DFT-r2SCAN gives an oxygen vacancy (V$_{\mathrm{O}}$) in monoclinic ZrO$_{2}$ (P2$_{1}$/c, #14) (O site (3 × Zr, 2.05–2.16 Å), q = +2) a net atomic charge from Bader analysis for one Zr atom 4.6 Å from the center of the defect of 2.67 e.